r2SCAN run on Sr2CeBiO6 (P21/c) finished: closest Bi–O contact distance = 2.23 Å, closest Ce–O contact distance = 2.24 Å, closest Sr–O contact distance = 2.51 Å
r2SCAN run on EuTi(BO3)2 (R-3) finished: closest B–O contact distance = 1.37 Å, closest Ti–O contact distance = 1.98 Å, closest Eu–O contact distance = 2.50 Å
r2SCAN run on Mg4In5Bi (Pmmm) finished: closest Mg–In contact distance = 3.19 Å, Mg–Mg nearest-neighbor distance = 3.19 Å, Bi–Bi nearest-neighbor distance = 3.28 Å
r2SCAN run on Sr3Ir2As4 (#12) finished: closest Ir–As contact distance = 2.43 Å, closest Sr–As contact distance = 3.05 Å